DFT results

At the DFT (r2SCAN) level, Ag6Zn5In (space group Cmmm) shows a ρ × λ (worst axis) of 11.8 ×10⁻¹⁶ Ω m². At the DFT (r2SCAN) level, AuGa7Y2 (space group #99) shows a ρ × λ (worst axis) of 84.3 ×10⁻¹⁶ Ω m². At the DFT (r2SCAN) level, AgLaMnSi2 (space group #119) shows a ρ × λ (worst axis) of 25.2 ×10⁻¹⁶ Ω m² and a degree of spin polarization of the current of 46 %. At the DFT (r2SCAN) level, O4PtRu (space group #65) shows a ρ × λ (worst axis) of 639 ×10⁻¹⁶ Ω m².